Calculated properties

At the HSE06 on r2SCAN geometries level, ZnO (hexagonal, P63mc) with 6.25% Ge occupancy on the Zn site (2.6×10²¹ cm⁻³) (regularly spaced neutral dopants, constrained to the pristine r2SCAN cell, no SO coupling) (remark: not checked against measurements) shows a theoretical mean energy of the Ge s level in the gap (above the valence band edge) of 1.30 eV, a theoretical bottom of the Ge s level in the gap (above the valence band edge) of 1.25 eV, a theoretical top of the Ge s level in the gap (above the valence band edge) of 1.45 eV, a filling of the Ge s level in the gap of 100 % and a share on Ge of the Ge s level in the gap of 29 %.